Formula & Space group & Case & Functional & Density of states within about 0.4 eV of the Fermi level [states/eV per atom] \\
\hline
CaMgY$_{2}$ & P4mm & neutral yttrium on the magnesium site (YMg), 32-atom cell & hybrid DFT (HSE06) & 1.107 \\
cubic Laves phase Co$_{2}$Nb & - & cobalt-site lead (PbCo), 1 in 16 & DFT (PBEsol) & 1.446 \\